Calculated properties

With r2SCAN meta-GGA, we obtain for SrCaZr2O6 (space group Cmmm) (remark: has imaginary modes) a min. phonon freq. (imag. as negative) of -178 1/cm, a high-frequency edge of the phonon DOS of 816 1/cm and a highest zone-center longitudinal optical phonon frequency of 768 1/cm.
Calculations on BaCuPdF6 (space group C2) with r2SCAN meta-GGA (remark: has imaginary modes) yield a min. phonon freq. (imag. as negative) of -33 1/cm, a high-frequency edge of the phonon DOS of 489 1/cm and a highest zone-center longitudinal optical phonon frequency of 489 1/cm.
Calculations on SrNb(PO4)2 (space group C2/m) with r2SCAN meta-GGA (remark: has imaginary modes) yield a min. phonon freq. (imag. as negative) of -53 1/cm, a high-frequency edge of the phonon DOS of 1200 1/cm and a highest zone-center longitudinal optical phonon frequency of 1200 1/cm.
Calculations on Ba2TeSe3 (space group Immm) with r2SCAN+rVV10 (remark: has imaginary modes) yield a min. phonon freq. (imag. as negative) of -44 1/cm and a high-frequency edge of the phonon DOS of 198 1/cm.
Calculations on Pb2TmSbO6 (space group C2/m) with r2SCAN meta-GGA (remark: has imaginary modes) yield a min. phonon freq. (imag. as negative) of -65 1/cm and a high-frequency edge of the phonon DOS of 751 1/cm.
With r2SCAN+rVV10, we obtain for KPbPS4 (space group Pnma) (remark: has imaginary modes) a min. phonon freq. (imag. as negative) of -32 1/cm, a high-frequency edge of the phonon DOS of 587 1/cm and a highest zone-center longitudinal optical phonon frequency of 587 1/cm.
With r2SCAN+U, we obtain for M2-phase vanadium dioxide (remark: has imaginary modes) a min. phonon freq. (imag. as negative) of -87 1/cm and a high-frequency edge of the phonon DOS of 828 1/cm.
With r2SCAN meta-GGA, we obtain for Bi2Cu2HfO4Se2 (space group I4/mmm) (remark: has imaginary modes) a min. phonon freq. (imag. as negative) of -177 1/cm and a high-frequency edge of the phonon DOS of 607 1/cm.
With r2SCAN meta-GGA, we obtain for CuInZrSeS2 (space group Cmcm) (remark: has imaginary modes) a min. phonon freq. (imag. as negative) of -18 1/cm, a high-frequency edge of the phonon DOS of 317 1/cm and a highest zone-center longitudinal optical phonon frequency of 317 1/cm.
With r2SCAN meta-GGA, we obtain for SrCa2V2O8 (space group R-3m) (remark: has imaginary modes) a min. phonon freq. (imag. as negative) of -143 1/cm, a high-frequency edge of the phonon DOS of 966 1/cm and a highest zone-center longitudinal optical phonon frequency of 966 1/cm.
Calculations on Pr3ReO7 (space group Cmcm) with r2SCAN meta-GGA (remark: has imaginary modes) yield a min. phonon freq. (imag. as negative) of -71 1/cm and a high-frequency edge of the phonon DOS of 755 1/cm.
Calculations on sodium tetrafluoroaluminate (space group Cmcm) with r2SCAN meta-GGA (remark: has imaginary modes) yield a min. phonon freq. (imag. as negative) of -41 1/cm, a high-frequency edge of the phonon DOS of 752 1/cm and a highest zone-center longitudinal optical phonon frequency of 752 1/cm.
With r2SCAN+U, we obtain for chromium metaphosphate (space group P-6c2) (remark: has imaginary modes) a min. phonon freq. (imag. as negative) of -40 1/cm and a high-frequency edge of the phonon DOS of 1362 1/cm.
With r2SCAN meta-GGA, we obtain for delta-potassium hexafluoroaluminate (remark: has imaginary modes) a min. phonon freq. (imag. as negative) of -83 1/cm, a high-frequency edge of the phonon DOS of 668 1/cm and a highest zone-center longitudinal optical phonon frequency of 668 1/cm.
With r2SCAN meta-GGA, we obtain for ZnSnP4O12 (space group C2/c) (remark: has imaginary modes) a min. phonon freq. (imag. as negative) of -100 1/cm, a high-frequency edge of the phonon DOS of 1354 1/cm and a highest zone-center longitudinal optical phonon frequency of 1348 1/cm.
With r2SCAN+U, we obtain for CsMnZrF7 (space group Cmcm) (remark: has imaginary modes) a min. phonon freq. (imag. as negative) of -16 1/cm and a high-frequency edge of the phonon DOS of 569 1/cm.
With r2SCAN meta-GGA, we obtain for AgCu2TeO6 (space group C2/c) (remark: has imaginary modes) a min. phonon freq. (imag. as negative) of -18 1/cm, a high-frequency edge of the phonon DOS of 690 1/cm and a highest zone-center longitudinal optical phonon frequency of 679 1/cm.
With r2SCAN+rVV10, we obtain for Cs2Tl3Br5 (space group C2/m) (remark: has imaginary modes) a min. phonon freq. (imag. as negative) of -16 1/cm, a high-frequency edge of the phonon DOS of 124 1/cm and a highest zone-center longitudinal optical phonon frequency of 124 1/cm.
Calculations on La6SnO12 (space group P-1) with r2SCAN meta-GGA (remark: has imaginary modes) yield a min. phonon freq. (imag. as negative) of -221 1/cm.
With r2SCAN+rVV10, we obtain for NH4AgWS4 (space group I-4) (remark: has imaginary modes) a min. phonon freq. (imag. as negative) of -163 1/cm, a high-frequency edge of the phonon DOS of 3376 1/cm and a highest zone-center longitudinal optical phonon frequency of 3376 1/cm.
Calculations on CuMg4O5 (space group I4/mmm) with r2SCAN meta-GGA (remark: has imaginary modes) yield a min. phonon freq. (imag. as negative) of -543 1/cm.
Calculations on MnGeOTe (space group P21/m) with r2SCAN meta-GGA (remark: has imaginary modes) yield a min. phonon freq. (imag. as negative) of -185 1/cm, a high-frequency edge of the phonon DOS of 565 1/cm and a highest zone-center longitudinal optical phonon frequency of 565 1/cm.
Calculations on thallium cobalt trichloride (space group P63/mmc) with r2SCAN+U (remark: has imaginary modes) yield a min. phonon freq. (imag. as negative) of -16 1/cm.
Calculations on Mo2Sb2O11 (space group R-3m) with r2SCAN+rVV10 (remark: has imaginary modes) yield a min. phonon freq. (imag. as negative) of -138 1/cm and a high-frequency edge of the phonon DOS of 1031 1/cm.
Calculations on BiAlO3 (space group R3m) with r2SCAN meta-GGA (remark: has imaginary modes) yield a min. phonon freq. (imag. as negative) of -94 1/cm, a high-frequency edge of the phonon DOS of 763 1/cm and a highest zone-center longitudinal optical phonon frequency of 694 1/cm.
Calculations on GaAlSe2 (space group I4/mcm) with r2SCAN meta-GGA (remark: has imaginary modes) yield a min. phonon freq. (imag. as negative) of -60 1/cm and a high-frequency edge of the phonon DOS of 422 1/cm.
With r2SCAN meta-GGA, we obtain for GaCr3VSe8 (space group R3m) (remark: has imaginary modes) a min. phonon freq. (imag. as negative) of -239 1/cm and a high-frequency edge of the phonon DOS of 290 1/cm.
With r2SCAN meta-GGA, we obtain for ThPt2Ge2 (space group P4/nmm) (remark: has imaginary modes) a min. phonon freq. (imag. as negative) of -50 1/cm and a high-frequency edge of the phonon DOS of 247 1/cm.
With r2SCAN meta-GGA, we obtain for YAuOTe (space group P4/nmm) (remark: has imaginary modes) a min. phonon freq. (imag. as negative) of -46 1/cm, a high-frequency edge of the phonon DOS of 551 1/cm and a highest zone-center longitudinal optical phonon frequency of 533 1/cm.
Calculations on Sr2RhZrO6 (space group P-1) with r2SCAN meta-GGA (remark: has imaginary modes) yield a min. phonon freq. (imag. as negative) of -45 1/cm.
With r2SCAN meta-GGA, we obtain for Ba2YBiO6 (space group Pn-3) (remark: has imaginary modes) a min. phonon freq. (imag. as negative) of -72 1/cm and a high-frequency edge of the phonon DOS of 706 1/cm.
Calculations on CsNbO(SO4)2 (space group Pnma) with r2SCAN meta-GGA (remark: has imaginary modes) yield a min. phonon freq. (imag. as negative) of -30 1/cm, a high-frequency edge of the phonon DOS of 1365 1/cm and a highest zone-center longitudinal optical phonon frequency of 1364 1/cm.